First-principles data

Compound	Space group	experiment	Functional	Remark	Result
trigonal Bi<sub>2</sub>Au<sub>2</sub>LaK	P-3m1	-	r²SCAN+rVV10	-	energy of formation -0.69 eV per atom
LiCa3OsO6	R-3c	-	DFT (r2SCAN)	-	bulk modulus 112 GPa
orthorhombic Ru<sub>5</sub>Nb<sub>2</sub>Si	Pbam	-	DFT (r2SCAN)	-	mean interband ε2 from 800 to 2500 nm 38
orthorhombic ZnPt<sub>3</sub>Ba<sub>3</sub>	Cmcm	-	DFT (r2SCAN)	-	unscreened plasma energy of free electrons 2.64 eV; least unscreened plasma energy over polarisations 1.92 eV; lowest plasmon 10.17 eV; sunlight absorbed by an opaque piece 51 %; daylight through a 10 nm film 36 %; width of hyperbolic range 0.00 eV
orthorhombic Ga<sub>2</sub>O<sub>3</sub>	Cmc2<sub>1</sub>	Ga2O3 (C2/m): band gap = 4.9 eV (bulk); Ga2O3 (β, C2/m): smallest direct gap = 4.9 eV (ARPES)	hybrid DFT (HSE06)	-	computed least direct gap 4.35 eV; computed band gap with spin-orbit coupling 4.35 eV
monoclinic P<sub>2</sub>TeS<sub>8</sub>	C2/m	-	r²SCAN+rVV10	-	hole mass (at 2° from c) 1.4 m_e; hole mass (at 2° from the normal to the bc plane) 4.1 m_e; hole mass (along b) 9.1 m_e
monoclinic C<sub>3</sub>H<sub>4</sub>N<sub>2</sub>O<sub>2</sub>	C2/c	-	r²SCAN + SOC	-	valence spin splitting 0.00 meV; valence spin splitting coefficient α 0.00 eV Å; conduction spin splitting 0.00 meV; conduction spin splitting coefficient α 0.00 eV Å
SrAu4Zn6	P-6m2	-	DFT (r2SCAN)	metallic, and in good metals electrons carry most of the heat	bulk over shear modulus 5.18; longitudinal sound speed 3.36 km/s; transverse sound speed 1.32 km/s; mean sound speed 1.49 km/s; Debye temperature 169 K; minimum lattice thermal conductivity 0.48 W/(m K)
monoclinic Pu<sub>2</sub>PaNa<sub>3</sub>Te<sub>6</sub>	C2/m	-	r²SCAN+rVV10	-	net moment 1.00 μB per atom
YMo2B6	Immm	-	DFT (r2SCAN)	-	elastic constant (C11) 424 GPa; elastic constant (C12) 155 GPa; elastic constant (C13) 106 GPa; elastic constant (C22) 407 GPa; elastic constant (C23) 173 GPa; elastic constant (C33) 494 GPa
CuMn5S8	F-43m	-	DFT (r2SCAN)	-	plasma frequency 2.08 eV; rms Fermi velocity 2.63 ×10⁵ m/s; resistivity times mean free path 34.1 ×10⁻¹⁶ Ω m²; spin polarisation of current 100 %
orthorhombic Mn<sub>2</sub>CaO<sub>4</sub>	Pbcm	-	r²SCAN+U	-	mean Bader basin volume (Ca) 10.8 Å³; mean Bader basin volume (Mn) 8.3 Å³; mean Bader basin volume (O) 12.3 Å³
orthorhombic Ga<sub>3</sub>Ir<sub>5</sub>	Cmmm	-	DFT (r2SCAN)	-	width of hyperbolic range 0.00 eV; mean interband ε2 from 800 to 2500 nm 49
monoclinic C<sub>15</sub>H<sub>11</sub>N<sub>3</sub>O<sub>4</sub>S	P2<sub>1</sub>	-	r²SCAN+rVV10	-	electrons per atom (filled shells, N 2p) 3.1; band centre from the valence band top (filled shells, N 2p) -5.50 eV; electrons per atom (filled shells, S 3p) 1.5; band centre from the valence band top (filled shells, S 3p) -7.79 eV
orthorhombic Ru<sub>5</sub>Ta<sub>3</sub>	Cmmm	-	DFT (r2SCAN)	-	wavelength (dip in reflectance) 650 nm; reflectance (dip in reflectance) 53 %
tetragonal ordered W<sub>0.5</sub>Mo<sub>0.5</sub>B	I-4m2	-	DFT (r2SCAN)	-	field gradient Vzz (W) -4.34 ×10²¹ V/m²; field gradient's asymmetry (W) 0.49; field gradient Vzz (Mo) 0.91 ×10²¹ V/m²; field gradient's asymmetry (Mo) 0.75; quadrupole coupling size (Mo) 0.482 MHz; highest NQR line (Mo) 0.133 MHz
tetragonal Ru<sub>2</sub>Mg<sub>2</sub>Si	P4/mbm	-	DFT (r2SCAN)	-	quadrupole coupling size (Ru) 55.9 MHz; highest NQR line (Ru) 16.0 MHz; field gradient Vzz (Si) 8.99 ×10²¹ V/m²; field gradient's asymmetry (Si) 0.00
UFe2Si2	I4/mmm	-	DFT (r2SCAN)	-	magnetisation 0.32 T; spin polarisation at Fermi level -21 %
monoclinic PtFeLi<sub>4</sub>O<sub>6</sub>	C2	-	r²SCAN+U	-	density 5.81 g/cm³
hexagonal PdHfP	P-62m	-	DFT (r2SCAN)	-	computed band gap with spin-orbit coupling 0.00 eV
triclinic C<sub>6</sub>H<sub>9</sub>ClN<sub>4</sub>O<sub>5</sub>	P-1	-	r²SCAN+rVV10	-	electrons per atom (filled shells, C 2p) 2.8; band centre from the valence band top (filled shells, C 2p) -5.46 eV; electrons per atom (filled shells, H 1s) 0.5; band centre from the valence band top (filled shells, H 1s) -7.96 eV; electrons per atom (filled shells, O 2p) 4.7; band centre from the valence band top (filled shells, O 2p) -4.47 eV
Zr6In5Ga	Immm	-	DFT (r2SCAN)	-	electrons per atom (filled shells, Ga 4s) 1.1; band centre from the Fermi level (filled shells, Ga 4s) -6.58 eV; electrons per atom (filled shells, Ga 4p) 2.3; band centre from the Fermi level (filled shells, Ga 4p) -2.59 eV
C9H27Ge4	R-3	-	r²SCAN + SOC	-	valence spin splitting 0.00 meV; valence spin splitting coefficient α 0.00 eV Å; conduction spin splitting 0.00 meV; conduction spin splitting coefficient α 0.00 eV Å
orthorhombic Gd<sub>2</sub>CN<sub>3</sub>I	Cmmm	-	DFT (r2SCAN)	-	net moment 0.00 μB per atom